{"compound": "GeSi3", "space_group": "Pmm2", "system": "at 4 GPa", "method": "hybrid DFT (HSE06)", "computed band gap [eV]": 0.95}
{"compound": "Fe4C (iron carbide)", "space_group": "Pm-3m, no. 221", "method": "DFT (PBEsol)", "net spin moment [μ_B/atom]": 1.47}
{"compound": "ordered MoSe1.25Te0.75", "space_group": "P3m1, no. 156", "method": "PBE+D3(BJ)", "formation enthalpy [eV/atom]": -0.50}
{"compound": "B2 LaIn", "method": "DFT (PBEsol)", "average volume per atom [Å^3/atom]": 29.5}
{"compound": "ordered Zn0.5Cd0.5O", "space_group": "Cm, no. 8", "system": "+1% biaxial strain in the (010) plane", "method": "DFT (PBE)", "largest Zn–ligand distance in the first coordination shell [Å]": 2.053, "strain perpendicular to the (010) plane [%]": -1.163}
{"compound": "ZnWO4", "space_group": "P2/c", "method": "PBE0@PBE", "computed band gap [eV]": 5.36}
{"compound": "MoC", "space_group": "P63/mmc", "system": "on the lattice of MoN", "method": "LAK", "electronic DOS in a window of about ±0.2 eV centered on the Fermi energy [states/eV per atom]": 0.350}
{"compound": "Ti7CrN8 (titanium chromium nitride)", "space_group": "P-3m1, no. 164", "method": "SevenNet-l3i5 (machine-learned potential)", "average volume per atom [Å^3/atom]": 9.6}
{"compound": "ordered Sn0.0625Ge0.0625Si0.875", "space_group": "P-42m, no. 111", "method": "PET-OMat-S (machine-learned potential)", "formation enthalpy [eV/atom]": 0.04}
{"compound": "KLaTi2O6 (potassium lanthanum titanium oxide)", "space_group": "Amm2, no. 38", "method": "DFT (PBEsol)", "unit-cell edge length a [Å]": 7.803, "b-axis length [Å]": 5.497, "unit-cell parameter c [Å]": 5.498, "theoretical density [g cm⁻³]": 5.206, "mean nearest-neighbour distance [Å]": 2.081}
{"compound": "KLuMn2F8 (potassium lutetium manganese fluoride)", "space_group": "I422, no. 97", "method": "PBE+U", "average volume per atom [Å^3/atom]": 14.4}
{"compound": "Ga2 In2 P3 Sb1", "space_group": "Amm2, no. 38", "system": "+4.5% shear strain between [001] and [010]", "method": "DFT-LDA", "ΔE vs. the undeformed cell [meV atom⁻¹]": 6.858, "shearing stress [GPa]": 2.015}